First-principles data

1. wurtzite CuI: GGA-PBE lowest optical phonon frequency at Γ (imaginary shown as negative) 41.31 cm^-1
2. hexagonal Rb3As, -2% biaxial strain in the (0001) plane: GGA-PBE lowest optical phonon frequency at Γ (imaginary shown as negative) 36.46 cm^-1
3. NbP [I41md], at 7.5 GPa: MACE-MPA-0 (machine-learned potential) lowest optical phonon frequency at Γ (imaginary shown as negative) 152.1 cm^-1
4. C15 CaPd2 [Fd-3m], at 1.5 GPa: SevenNet-l3i5 (machine-learned potential) lowest optical phonon frequency at Γ (imaginary shown as negative) 61.84 cm^-1
5. IrPdSi2 [Pmm2]: PET-OMat-S (machine-learned potential) (remark: doubtful: it relaxed to a cell whose proportions differ from the given one's by over 8%) lowest optical phonon frequency at Γ (imaginary shown as negative) 122.2 cm^-1
6. orthorhombic FeSe2: r²SCAN lowest optical phonon frequency at Γ (imaginary shown as negative) 152.3 cm^-1
7. Ga2AlN3 [P3m1], +3% biaxial strain in the (0001) plane, other dimensions held: GGA-PBEsol lowest optical phonon frequency at Γ (imaginary shown as negative) 125.4 cm^-1
8. ZrSnO4 [Cmmm], -3% biaxial strain in the (010) plane, other dimensions held: GGA-PBEsol lowest optical phonon frequency at Γ (imaginary shown as negative) -27.95 cm^-1
9. Pb2Rh2O5 [P4/mmm]: MACE-MPA-0 (machine-learned potential) lowest optical phonon frequency at Γ (imaginary shown as negative) -189.2 cm^-1
10. Na2CoGaO4 [C2/m], +1.6% uniaxial strain along [010]: PET-OMat-S+D3(BJ) (machine-learned potential) lowest optical phonon frequency at Γ (imaginary shown as negative) 178.8 cm^-1
11. RuWN2 [R-3m]: PET-OMAD-S (machine-learned potential) lowest optical phonon frequency at Γ (imaginary shown as negative) -268.1 cm^-1
12. Ga2SeS, 2D slab: PET-OMAD-S (machine-learned potential) lowest optical phonon frequency at Γ (imaginary shown as negative) 55.89 cm^-1
13. MgSn5O6 [Cm]: SevenNet-l3i5+D3(BJ) (machine-learned potential) lowest optical phonon frequency at Γ (imaginary shown as negative) 47.24 cm^-1
14. Sr3Si2As4 [C2/c]: r²SCAN lowest optical phonon frequency at Γ (imaginary shown as negative) 58.26 cm^-1
15. Ni2TeO [P4/mmm]: CHGNet 0.3.0 (machine-learned potential) (remark: not the ground state) lowest optical phonon frequency at Γ (imaginary shown as negative) -320.2 cm^-1
16. zinc-blende GaAs [F-43m], +1.5% shear strain between [110] and [001]: GFN1-xTB (tight binding) lowest optical phonon frequency at Γ (imaginary shown as negative) 209.7 cm^-1
17. Nb2O5 [C2/m]: SevenNet-l3i5 (machine-learned potential) lowest optical phonon frequency at Γ (imaginary shown as negative) 88.93 cm^-1
18. LiPO3 [R3m]: rev-vdW-DF2 lowest optical phonon frequency at Γ (imaginary shown as negative) -53.21 cm^-1
19. RuPd2Co3Si3 [Amm2]: PET-OMat-S (machine-learned potential) lowest optical phonon frequency at Γ (imaginary shown as negative) 100.8 cm^-1
20. W2Ni [I4/mmm]: PET-OMat-S (machine-learned potential) lowest optical phonon frequency at Γ (imaginary shown as negative) 120.4 cm^-1
21. wurtzite AlN [P63mc], +1% uniaxial strain along [0001]: PBE+D2 lowest optical phonon frequency at Γ (imaginary shown as negative) 225.0 cm^-1
22. CdHg5Te6 [Pm]: PET-OMat-S (machine-learned potential) lowest optical phonon frequency at Γ (imaginary shown as negative) 24.38 cm^-1
23. WTi2VO8 [Pmmm]: SevenNet-0 (machine-learned potential) (remark: doubtful: it relaxed to a cell whose proportions differ from the given one's by over 8%) lowest optical phonon frequency at Γ (imaginary shown as negative) -207.9 cm^-1
24. BaSbCl [Cc]: GGA-PBEsol lowest optical phonon frequency at Γ (imaginary shown as negative) 30.15 cm^-1
25. CoTi2O4 [Fd-3m]: MACE-MPA-0 (machine-learned potential) lowest optical phonon frequency at Γ (imaginary shown as negative) 125.0 cm^-1
26. fluorite PrO2, at 8 GPa: PBEsol+U lowest optical phonon frequency at Γ (imaginary shown as negative) 283.7 cm^-1
27. InAlP2 [R3m], on the lattice of GaAlP2: GGA-PBEsol lowest optical phonon frequency at Γ (imaginary shown as negative) 47.98 cm^-1
28. CaF2 [Fm-3m], -1% uniaxial strain along [001]: PBE+D3(BJ) lowest optical phonon frequency at Γ (imaginary shown as negative) 249.6 cm^-1
29. α-GeTe [R3m], -0.75% biaxial strain in the (0001) plane: GGA-PBEsol lowest optical phonon frequency at Γ (imaginary shown as negative) 86.67 cm^-1
30. AgCu2Al [Imm2]: EAM (force field) lowest optical phonon frequency at Γ (imaginary shown as negative) 67.35 cm^-1
31. Ta4GeC3 [P-43m], +1% uniaxial strain along [001]: LDA lowest optical phonon frequency at Γ (imaginary shown as negative) 96.32 cm^-1
32. MgZnSn2O6 [Pmc21]: SevenNet-l3i5+D3(BJ) (machine-learned potential) lowest optical phonon frequency at Γ (imaginary shown as negative) -96.33 cm^-1